Crystal & System & Method & Remark & Result \\
\hline
NH₂NH adsorbed on Mo(110) with an Cl precoverage of 5.3 nm⁻² & 1.12 nm² cell & rev-vdW-DF2 & this method missed its lab check on clean surfaces; the layer rearranges into a higher form than its reference, and a lower one may exist & energy of formation from NH₃(g) and H₂(g) 0.11 eV; weakening of adsorption relative to the clean surface (positive if weaker) 0.49 eV \\
the reaction Ti(HF)NF* → TiNF* + HF* on N/Ti-terminated TiN(100) & - & rev-vdW-DF2 & freeing the products takes more than this barrier; a reactant or product has no intact minimum & stretched Ti-F bond length in the TS geometry (bond breaking) 3.52 Å; TS imaginary mode frequency with a frozen slab (absolute value) 34 cm⁻¹; net Bader charge of the adsorbate at the transition state -0.50 e; E_ZPE(TS) − E_ZPE(IS) 0.01 eV \\
gas-phase dissociation CHF=CH⁺ (rearranged) → C2HF + H⁺ & parent molecule: 2-fluorovinyl radical & ωB97M-V//ωB97X-D3(BJ) & not checked against measurements & ΔE of dissociation at 0 K 6.97 eV \\
the gas-phase dissociative electron attachment e⁻ + TaCl3(NH2) → TaCl3 + NH2⁻ & - & ωB97M-V//ωB97X-D3(BJ) & not checked against measurements; a ground state's spin is unsure; spin-contaminated & minimum energy thermochemically required for the reaction at 0 K 3.34 eV \\